Crystal  Case  Functional  Remark  Mean internuclear distance r of the bonds taking part in the stretch [angstrom]  Cartesian force constant of the bonded pair projected onto the bond axis [eV/Å²]  Assigned motion's contribution to the vibrational band [%]
(101) surface of α-cristobalite SiO2 with 4.9 NH2 groups per nm²  band of the C-C stretch of CH3 bonded to C (mixed with the N-C stretch of CH3 bonded to N; the higher in wavenumber of 2 such; 2 modes per cell) at the reacting site after the step N-H* + Hf(NEtMe)4 → N-Hf(NEtMe)3* + HNEtMe, cell area 1.6 nm²  r²SCAN+rVV10  one of several forms of this termination; the product may have lower forms  1.521  18.4  35